Formula; Symmetry; Case; Theory; Result
monoclinic TlMn3O8 (thallium manganese oxide); C2/m; -; DFT-HSE06; computed band gap 0.12 eV
monoclinic La4GeSi3; Cm; -; DFT-r2SCAN; magnetic moment 0.00 μB/atom
orthorhombic Mn3Fe intermetallic; Immm; -; r²SCAN with spin–orbit coupling; "magnetic anisotropy constant 0.19 MJ/m³; magnetic anisotropy energy 0.015 meV per magnetic atom"
PdAu2; C2/m; -; DFT-r2SCAN; least unscreened plasma energy over polarisations 6.28 eV
tetragonal LaAuZn2Ge (lanthanum gold zinc germanide); I4mm; -; DFT-r2SCAN; "field gradient Vzz (Au) -7.98 ×10²¹ V/m²; field gradient's asymmetry (Au) 0.00"
Y2Ni2Pt5Cu; P4/mbm; -; DFT-r2SCAN; field gradient's asymmetry (Ni) 0.99
W(110) on AlPO4(10−12) (berlinite structure); -; -; r²SCAN+rVV10 with HSE06 band edges; electron barrier 3.21 eV
monoclinic Cs3U2S7 (cesium uranium sulfide); C2/m; -; r²SCAN+rVV10; magnetisation 0.033 T
MoN contact to Si(111); -; -; DFT-r2SCAN; interface energy -0.82 J/m²
La5Zn; P4/mmm; -; DFT-r2SCAN; "field gradient Vzz (Zn) -0.70 ×10²¹ V/m²; quadrupole coupling size (Zn) 2.07 MHz; highest NQR line (Zn) 0.620 MHz"
tetragonal SrIrSn2Ge (strontium iridium tin germanide); I4mm; 193Ir nuclear gamma resonance (NGR) spectrum; DFT-r2SCAN; "quadrupole splitting (Ir) -0.31 mm/s; field gradient Vzz (Ir) -2.03 ×10²¹ V/m²; field gradient's asymmetry (Ir) 0.00"
orthorhombic Hg2GeO4; Fddd; Cl-on-O substitution; r²SCAN+rVV10 with HSE06 band edges; transition level above valence band (+1/0) 2.24 eV